Computed values

PBEsol run on α-cristobalite SiO2(101) with a single-silanol density of 4.9 nm⁻², band of the O-H stretch of OH bonded to Si (one mode per cell) at the reacting site before the step O-SiMe3* + SiH(NMe2)3 → O-SiH(NMe2)2* + SiMe3(NMe2) (earlier: SiMe3(NMe2) binds at O-H and loses NMe2 as HNMe2), cell area 1.6 nm² (remark: such values missed their lab check in r2SCAN+rVV10) finished: harmonic wavenumber = 3652 cm-1